## Rh2Ti (Pnma), wavelength: 633, thickness: 10
r2SCAN, for the best-conducting or the mean polarisation results
lowest plasmon excitation energy (polarization-averaged or polarized along the best-conducting direction): 10.51 eV

## BiPdAs (P213)
r2SCAN+rVV10 results
atomic volume: 21.6 Å³/atom